Computed values

PBEsol gives the (0001) face of Pt7Au2 [#162] (13.7 Å thick) a γ_surf of 1.75 J m-2.
PBEsol predicts that the (101) surface of Ba2SmCu3O6 [P4/mmm] (3.7 Å film) has a γ_surf of 0.87 J m-2.
MS1 gives the (11-20) face of HfAuAl [#187] (4.4 Å thick) a γ_surf of 1.71 J m-2.
HSE06 predicts that the (100) face of EuRhSi3 [#107] (4.2 Å thick) (remark: doubtful: it includes the strain energy of another functional's geometry) has a γ_surf of 1.21 J m-2.
optB88-vdW gives the (11-20) face of BaLa2Pt [#166] (6.3 Å thick) (remark: doubtful: it includes the strain energy of another functional's geometry) a γ_surf of 0.92 J m-2.
LDA gives the (100) surface of W6Mo [Fmmm] (7.9 Å film) (remark: doubtful: it includes the strain energy of another functional's geometry) a γ_surf of 4.22 J m-2.
HSE06 gives the (001) face of NbRu6Al5 [#71] (19.1 Å thick) (remark: doubtful: it includes the strain energy of another functional's geometry) a γ_surf of 2.49 J m-2.
PBEsol gives the (10-10) face of AuInBi [#186] (7.8 Å thick) a γ_surf of 0.49 J m-2.
r2SCAN+SOC predicts that the (110) face of AgCu3 [#123] (9.5 Å thick) (remark: doubtful: it includes the strain energy of another functional's geometry) has a γ_surf of 1.40 J m-2.
SOGGA gives the (100) surface of SrCuSeF [P4/nmm] (6.0 Å film) (remark: doubtful: it includes the strain energy of another functional's geometry) a γ_surf of 0.65 J m-2.
PET-OMat-S (machine-learned potential) gives the (100) face of ZrTiSn [#139] (5.9 Å thick) a γ_surf of 1.68 J m-2.
WC predicts that the (110) face of L21 CrCo2Ge (4.0 Å thick) (remark: doubtful: it includes the strain energy of another functional's geometry) has a γ_surf of 2.25 J m-2.
r2SCAN gives the (010) face of Pd5Au [#65] (11.7 Å thick) a γ_surf of 1.77 J m-2.
PBEsol predicts that the (110) face of NbW4Mo [#38] (7.8 Å thick) has a γ_surf of 3.66 J m-2.
HSE12s predicts that the (110) face of Ti2MoPd [#225] (11.0 Å thick) (remark: doubtful: it includes the strain energy of another functional's geometry) has a γ_surf of 2.46 J m-2.
r2SCAN predicts that the (010) face of LuNi [#62] (8.0 Å thick) has a γ_surf of 1.56 J m-2.
mBEEF gives the (11-20) face of BaPdSbO6 [#149] (5.3 Å thick) (remark: doubtful: it includes the strain energy of another functional's geometry) a γ_surf of 1.00 J m-2.
r2SCAN predicts that the (010) face of KTlO [#12] (7.2 Å thick) has a γ_surf of 0.31 J m-2.
HSE06 predicts that the (11-20) surface of Zr4SnC2Sb [P-6m2] (8.4 Å film) (remark: doubtful: it includes the strain energy of another functional's geometry) has a γ_surf of 1.86 J m-2.
HISS predicts that the (001) surface of ZrCuGe [Pnma] (7.3 Å film) (remark: doubtful: it includes the strain energy of another functional's geometry) has a γ_surf of 2.26 J m-2.
HSE06 gives the (100) face of Zr2MoN3 [#12] (11.4 Å thick) (remark: doubtful: it includes the strain energy of another functional's geometry) a γ_surf of 2.55 J m-2.
bond-order (force field) predicts that the (100) face of Cd5Se2Te3 [#44] (9.0 Å thick) has a γ_surf of 0.63 J m-2.
PBEsol gives the (100) face of Y3IrO [#63] (5.5 Å thick) a γ_surf of 1.33 J m-2.
r2SCAN+rVV10 predicts that the (110) face of Ag2Cu3F8 [#12] (10.2 Å thick) (remark: doubtful: it includes the strain energy of another functional's geometry) has a γ_surf of 0.38 J m-2.
HSE12s gives the (110) face of manganese aluminum [#221] (18.5 Å thick) (remark: doubtful: it includes the strain energy of another functional's geometry) a γ_surf of 0.73 J m-2.
HISS predicts that the (110) face of Y3Te2Se [#139] (11.8 Å thick) (remark: doubtful: it includes the strain energy of another functional's geometry) has a γ_surf of 0.36 J m-2.
HSE06 gives the (11-20) surface of SrLaAsS [R3m] (8.6 Å film) a γ_surf of 0.91 J m-2.
r2SCAN predicts that the (100) surface of TiVN [P4/nmm] (7.5 Å film) has a γ_surf of 2.89 J m-2.
PBEsol gives the (100) surface of Zr2Ge [I4/mmm] (7.8 Å film) a γ_surf of 2.01 J m-2.
SevenNet-l3i5 (machine-learned potential) predicts that the (100) face of RbKSc2As2O [#107] (4.3 Å thick) has a γ_surf of 0.48 J m-2.
PBEsol gives the (010) face of RuNiCu [#44] (5.4 Å thick) a γ_surf of 2.49 J m-2.
r2SCAN gives the (10-10) surface of layered LiMoO2 [R-3m] (4.8 Å film) a γ_surf of 1.54 J m-2.